r2SCAN+D3(BJ)-ATM predicts that tetragonal V<sub>5</sub>Al<sub>3</sub>(100) (I4/mmm, tetragonal) (3.7 Å thick film) has a D(E) averaged from about 0.2 eV below to about 0.2 eV above E<sub>F</sub> of 1.167 states/eV per atom.